Simulation summary

titanium tungsten silicide (TiW3Si8) (Pmmm, no. 47) / HSE12s / volume 13.4 Å^3/atom
CsRb3K2Tl2Te4 (Pm) / DFT-PBEsol (remark: without LO-TO splitting) / ω_max(Γ) 120 cm⁻¹
ordered HfPTe0.5Se0.5 (Imm2, no. 44) / BEEF-vdW / volume 20.2 Å^3/atom
W5Mo4 (I4/mmm), -3% biaxial strain in the (100) plane / EAM (force field) (remark: without LO-TO splitting) / ω_max(Γ) 259 cm⁻¹
3R-InSe, under 4.5 GPa pressure / rev-vdW-DF2 / volume 26.5 Å^3/atom
ZrTaSi2Te2 (Imma, no. 74) / r2SCAN+D3(BJ) / volumetric mass density 7.490 g/cm3 / mean nearest-neighbour (NN) spacing 2.697 Å / lattice parameter a 5.075 Å / unit-cell parameter b 5.078 Å / unit cell dimension c 20.08 Å / average bond length from Ta to its 8 closest atoms 2.794 Å
ordered In0.75Ga0.25Se0.5S0.5 (Cm, no. 8), under 1.5 GPa pressure / HSE06+D3(BJ) (remark: without LO-TO splitting) / ω_max(Γ) 308 cm⁻¹
Hf2AlSi2 (Immm) / PET-MAD-S 1.6 (machine-learned potential) / ΔEf -0.69 eV per atom